amorphous InGaZnO4 quenched at 270 K/ps, In atom (bonded to 5 O; 3.62 Å from the defect) at an O vacancy holding two H (charge 0; as two H on metals; the missing O was bonded to 2 Ga and 1 Zn; nearest metals Zn at 1.8 Å, Ga at 2.0 Å, Ga at 2.2 Å, In at 3.6 Å and Zn at 3.7 Å) / r²SCAN (remark: such values missed their lab check, which had only other elements; a learned potential made the glass; includes a lasting rearrangement of the glass) / quadrupole coupling C_Q of ¹¹⁵In -246 MHz / field-gradient asymmetry η 0.65
elementary step Ir(CH2CHCH2)(CO)3* + O* → Ir(CH2CCH2)(CO)3* + OH* on Ir(211) / harmonic transition-state theory on RPBE//rev-vdW-DF2 (remark: the barrier may be far too high, as the path may not begin at the reactant's lowest pose; probably too high; only an estimate, as no saddle converged) / log10 of the forward rate constant in s⁻¹ (200 °C, per site at unit coverages) 4.1 / log10 of the forward rate constant in s⁻¹ (300 °C, per site at unit coverages) 5.9 / log10 of the forward rate constant in s⁻¹ (400 °C, per site at unit coverages) 7.1 / log10 of the backward rate constant in s⁻¹ (300 °C, per site at unit coverages) -2.1
parallel bilayer of CdI2-type CaCl2 on InSe in AbbA BcA stacking, sites lettered from the bottom, anions in capitals, strained to a common lattice / rev-vdW-DF2 (remark: not checked against measurements) / electrostatic potential step (vacuum above minus below) 123.5 mV / interlayer shear mode of rigid layers 16.3 cm-1 / interlayer breathing mode of rigid layers 31.9 cm-1
hydroxyl-terminated α-Al2O3(0001) (bridging OH, 15.3 nm⁻²), ordered monolayer of the aminosilane C22H49NSi (O-H* + R-SiMe2(NMe2) → O-SiMe2R* + HNMe2, R = octadecyl), 2.56 molecules per nm², 2 per cell / BEEF-vdW on rev-vdW-DF2 geometries (remark: this kind of calculation missed its lab check; such changes were mostly too negative) / change in work function on coating (the step in the vacuum level, with no band bending) 0.40 eV
surface formed by adsorbing HCl on bare InP(110) at an areal density of 4.1 nm⁻², removal of one surface atom as PCl3(g), 1.47 nm² cell / rev-vdW-DF2//r2SCAN+rVV10 (remark: not checked against measurements; an upper bound) / removal energy (at the easiest site found, with any ligands taken from the surface) 4.85 eV
amorphous mixed oxide of indium, gallium and zinc in the atomic proportions 1:1:2, Ga atom (bonded to 4 O at 1.81 to 1.89 Å) (the lower in coupling of 2 such), defect-free, quenched sample 1 / r2SCAN with semicore states (remark: such values missed their lab check; a learned potential made the glass) / quadrupole coupling C_Q of ⁷¹Ga 15.1 MHz
H_i defect in amorphous Ga-Zn oxide, cation ratio Ga:Zn = 2:1 / DD-PBE0 (remark: a learned potential made the glass; leaves out levels buried in the valence band) / standard deviation over sites of the filled Kohn-Sham level of H (charge -1) 0.31 eV
wurtzite GaN with 25% La on the cation sublattice, stress-free, one quasi-random Ga36La12N48 cell / LDA (remark: not checked against measurements) / electromechanical coupling kt² 3.4 %
splitting of chemisorbed CH3CC into adsorbed CH2CC and a hydrogen adatom on Si-terminated MoSi2(112) with the tetragonal structure / optB88-vdW//rev-vdW-DF2 (remark: the same calculation in rev-vdW-DF2 missed its lab check; the surface itself rearranges) / activation barrier from the adsorbed reactant 1.71 eV
hydroxylated HfO2 (monoclinic) (-111), 2.3 terminal + 2.3 bridging OH/nm^2, reaction O-Hf(NEtMe)3* → O-Hf(NEtMe)(NMeCHMe)* + HNEtMe (hydrogen transfer between ligands; following O-H* + Hf(NEtMe)4 → O-Hf(NEtMe)3* + HNEtMe; the grafted Hf is bonded to two O of the surface), 1.31 nm² cell / transition-state theory on RPBE//r2SCAN+rVV10 (remark: not checked against measurements; the products lie above the transition state) / log10 of the rate constant of crossing the barrier in s⁻¹ (from the start of the path, 100 °C) -4.0 / log10 of the rate constant of crossing the barrier in s⁻¹ (from the start of the path, 200 °C) -0.4 / log10 of the rate constant of crossing the barrier in s⁻¹ (from the start of the path, 300 °C) 2.0 / log10 of the rate constant of crossing the barrier in s⁻¹ (from the start of the path, 400 °C) 3.6
otherwise H-covered Si(110), band of the umbrella of SiH3 bonded to Si (one mode per cell) at the reacting site after the step SiH3Cl(g) → SiH3* + Cl* (at two bonded surface atoms (bare Si and bare Si)), 1.3 nm² cell / r2SCAN+rVV10 (remark: not checked against measurements; this method's intensities are noisy on Si and Ge, and weak ones by twofold or more; the product may have lower forms) / infrared intensity (per cell, field normal to the surface) 94 km/mol
zinc-blende SiGe (F-43m), C on Si's site next to a vacancy of Si, an ordered alloy, charge -1, spin 1/2, about Cs symmetry, nucleus: Ge with 1 C at 2.09 Å and 2 Si at 2.50 to 2.51 Å, 3.53 Å from the atom with the most spin / PBEsol on HSE06 geometries (remark: the ground state is unsure; may be spin-contaminated) / net spin on the atom (in its Voronoi cell) -0.011 electrons
a-SiO2 with 4.1 surface OH sites per nm², band of the Si-O stretch of OH bonded to Si (mixed with the motion of the slab's own bonds; 4 modes per cell) at the reacting site before the step O-H* + SiMe3(NMe2) → O-SiMe2(NMe2)* + CH4, 1.5 nm² cell / GGA-PBEsol (remark: such values missed their lab check in r2SCAN+rVV10; one small patch, and a learned potential made the glass) / harmonic wavenumber (intensity-weighted mean) 944 cm-1
dinickel silicide (Pnma), 0.2 at.% excess Ni / RPBE + transition-state theory with r2SCAN vibrations (remark: the same calculation in r2SCAN missed its lab check on diffusion in compounds; a lower path may exist) / Arrhenius activation energy at 300 °C of the net-transport (not tracer) diffusivity of Si (along a) 2.24 eV / log10 of the net-transport (not tracer) diffusivity of Si in cm²/s at 100 °C (along a) -32.5 / log10 of the net-transport (not tracer) diffusivity of Si in cm²/s at 300 °C (along a) -22.0 / log10 of the net-transport (not tracer) diffusivity of Si in cm²/s at 400 °C (along a) -19.1
reaction Mo((CH3)3CNH)(NH2)* + H* → Mo(NH2)* + (CH3)3CNH2* on Mo/N-terminated β-Mo2N(001) / harmonic transition-state theory on r2SCAN+rVV10//rev-vdW-DF2 (remark: the same calculation in rev-vdW-DF2 missed its lab check on barriers; the program warned about an electronic state; only an estimate, as no saddle converged) / log10 of the forward rate constant in s⁻¹ (200 °C, per site at unit coverages) -7.3 / log10 of the forward rate constant in s⁻¹ (300 °C, per site at unit coverages) -3.7 / log10 of the forward rate constant in s⁻¹ (400 °C, per site at unit coverages) -1.2
amorphous In-Ga-Zn oxide (In:Ga:Zn = 1:1:4), Zn atom (bonded to 4 O at 1.95 to 2.02 Å), defect-free, quenched sample 4 / HSE06 on r2SCAN geometries (remark: such values missed their lab check; a learned potential made the glass) / quadrupole coupling C_Q of ⁶⁷Zn -20.2 MHz
Pt (Fm-3m), Al on Pt's site / RPBE (remark: the same calculation in PBEsol missed its lab check) / relaxation volume -2.0 Å³ / slope of the formation energy with tensile biaxial strain in the (111) plane 22 meV/% / slope of the formation energy with tensile strain under uniaxial stress along [100] 5 meV/%
polar orthorhombic (Pca21) Hf0.5Zr0.5O2 with Y on 18.8% of the cation sites and compensating vacancies on 4.69% of the O sites, stress-free, one quasi-random Hf13Zr13Y6O61 cell / r²SCAN (remark: the polar phase is strongly distorted; a more distorted form of the stress-free polar phase is lower) / lattice constant a 5.257 Å / lattice constant b 5.133 Å / lattice constant c 5.141 Å
substitutional nitrogen impurity (N_O) in an amorphous oxide of In and Ga in the atomic ratio 1:1 / DD-PBE0 (remark: a learned potential made the glass; not checked against measurements, and a related check on crystals missed; a single hole may be bound too weakly) / standard deviation over sites of the effective correlation energy U 0.63 eV
interstitial H2O (molecular or as 2 OH) in a-In-Ga-Zn-O with In:Ga:Zn = 1:2:1, at a site beside a void where it rests at charge 0 as two hydroxyls, with O bonded to Ga at 1.88 Å, Ga at 1.90 Å, and O bonded to Ga at 1.98 Å, Ga at 2.00 Å / DD-PBE0 (remark: a learned potential made the glass; not checked against measurements, and a related check on crystals missed; one site in one model) / energy as two hydroxyls less that as the whole molecule -0.58 eV
pre-reaction complex of the gas-phase insertion RhH(CO)4 + SiH2 → Rh(SiH3)(CO)4, singlet / ωB97X-D3(BJ) / entropy at 298 K and 1 bar relative to the separated reactants -142.0 J/(mol K) / C-Si distance (additional bond between the two reactants) 2.55 Å / C-Si Mayer bond order (additional bond between the two reactants) 0.29 / total Hirshfeld charge on the first reactant's atoms 0.31 e
gas-phase dissociation Si(O)HMe → Si(O)Me + H / CCSD(T)//ωB97X-D3(BJ) (remark: not checked against measurements) / bond dissociation energy at 0 K 3.59 eV
gaseous Bi(OMe)2⁺, singlet, cation of: dimethoxobismuth / ωB97X-D3(BJ) / zero-point energy 2.283 eV
copper dialuminide (I4/mcm), interstitial-interstitial C–H complex, θ phase structure, 96-site supercell / PBEsol on rescaled r2SCAN geometries (remark: not checked against measurements) / binding energy (of the most stable configuration found, positive if they attract) 0.135 eV